Computed values

Mn2CSb (P63/mmc), lattice fixed to that of Nb2CSb by r2SCAN → DOS within ~0.2 eV of E_F 0.745 states/eV per atom, spin polarization ratio near the Fermi energy -10.85 %, largest atomic spin magnetic moment 3.586 μ_B
tantalum tungsten molybdenum phosphide TaW2MoP4 (C2) by r2SCAN → DOS within ~0.2 eV of E_F 0.479 states/eV per atom
tantalum vanadium molybdenum carbide Ta2VMoC4 (R3m) by r2SCAN → DOS within ~0.2 eV of E_F 0.399 states/eV per atom
strontium gold phosphide SrAuP (P-6m2) by MS2 → DOS within ~0.2 eV of E_F 0.259 states/eV per atom, average electron speed at the Fermi level 3.973 10⁵ m/s
BiIn2SbTe6 (Cm) by r²SCAN+rVV10 → DOS within ~0.2 eV of E_F 0.086 states/eV per atom
GeSi7C2 (R3m), at 4 GPa by SG4 → DOS within ~0.2 eV of E_F 0.166 states/eV per atom
lithium mercury nitride LiHgN (R3m), lattice fixed to that of LiCdN by r2SCAN → DOS within ~0.2 eV of E_F 0.209 states/eV per atom
Ti2GaN (R-3m), at 5 GPa by r²SCAN+rVV10 → DOS within ~0.2 eV of E_F 0.379 states/eV per atom, average electron speed at the Fermi level 3.730 10⁵ m/s